DFT results

| compound | space group | method | result |
|---|---|---|---|
| orthorhombic BPd<sub>2</sub> | Pnnm, No. 58 | r2SCAN | one-dimensional rms displacement of Pd atoms at 298 K 0.081 angstrom; one-dimensional rms displacement of B atoms at 298 K 0.085 angstrom |
| cubic La<sub>6</sub>Mg<sub>23</sub>P | Fm-3m, No. 225 | r2SCAN | one-dimensional rms displacement of La atoms at 298 K 0.104 angstrom; one-dimensional rms displacement of Mg atoms at 298 K 0.116 angstrom; one-dimensional rms displacement of P atoms at 298 K 0.110 angstrom |